According to r2SCAN, tetragonal CaHfIr$_{2}$ [P4/mmm, tetragonal] has a density of 13.54 g/cm³, an energy above competing phases of -2 meV/atom, a cohesive energy of 6.47 eV/atom and a states at Fermi level of 0.29 per eV per atom.

According to r2SCAN, a (021)-oriented surface of monoclinic V$_{8}$N [C2/m, monoclinic] has a surface energy of 2.9 J/m2.

According to B3LYP, Y8TiV7O32 [I-4] has a calculated band gap of 0.7 eV.

According to HSE06, SrGeO3 [P-1] has a formation energy of -2.4 eV/atom.

According to r2SCAN, orthorhombic TiCuSi [Pnma, orthorhombic] has a shear modulus of 84 GPa and a Young's modulus of 215 GPa.

At the HSE06 level, monoclinic Ga$_{2}$Al$_{2}$GeO$_{8}$ [C2/m, monoclinic] shows a calculated least direct gap of 5.03 eV.

At the r2SCAN level, orthorhombic Ta$_{6}$Nb$_{5}$Rh [Immm, orthorhombic] shows a density of 13.04 g/cm³, an energy above competing phases of 19 meV/atom, a cohesive energy of 7.19 eV/atom and a states at Fermi level of 0.93 per eV per atom.

According to r2SCAN, orthorhombic CePtSi$_{2}$ [Cmcm, orthorhombic] has a net magnetic moment of 0.0 μB/atom.

At the r2SCAN level, the (001) surface of HfTaNb [P4/nmm] shows a surface energy of 1.4 J/m2.

According to r2SCAN, BaZnIn3 [I4mm] has a net magnetic moment of 0.0 μB/atom.

According to the study of adsorption in HSE06 (starting from r2SCAN+rVV10's structures), a (102)-oriented surface of tetragonal CdZnTe$_{2}$ [I$\bar{4}$2d, tetragonal] has an adsorption energy of O by HSE06 of 2.11 eV, an adsorption energy of S by HSE06 of 0.80 eV and an adsorption energy of O less that of S by HSE06 of 1.30 eV.

At the the study of a defect (r2SCAN, against HSE06's band edges) level, the Mn interstitial (Mn$_{i}$) in hexagonal silicon diphosphate [P6$_{3}$/m, hexagonal] shows a defect's formation energy in mid-gap, under the growth that favours it of 3.51 eV and an interstitial's formation energy in mid-gap, from its element of 1.49 eV.